Simulation summary

PBEsol gives w-BN (P63mc) (-1.2% uniaxial strain along [1-100]) a computed band gap of 4.89 eV. Experiment gives unstrained BN (hexagonal, P63/mmc) a band gap of 5.9 eV (direct). r²SCAN predicts that FeKRb₂F₆ (Fm-3m) (in the Rb₂KScF₆ lattice) has a magnetic moment of 0.50 Bohr magnetons per atom. PET-MAD-S 1.6 (machine-learned potential) predicts that Hf₂Si₃CGe₄ (R3m) (remark: without LO-TO splitting) has a highest phonon wavenumber at q = 0 (without LO–TO splitting) of 741 cm-1. PBE+U predicts that Sr3CoTa2O9 (C2) has a heat of formation of -3.19 eV/atom.